Computed values

gaseous ZnCl(iPr-amd), name: chloro(N,N'-diisopropylacetamidinato)zinc by G0W0@ωB97X-D3(BJ)//ωB97X-D3(BJ) (remark: not checked against measurements) -> IE of occupied level 26, numbered from the top with degenerate levels merged 22.5 eV, IE of occupied level 27, numbered from the top with degenerate levels merged 23.5 eV, IE of occupied level 28, numbered from the top with degenerate levels merged 23.8 eV, IE of occupied level 29, numbered from the top with degenerate levels merged 25.2 eV, IE of occupied level 30, numbered from the top with degenerate levels merged 27.0 eV, IE of occupied level 31, numbered from the top with degenerate levels merged 29.3 eV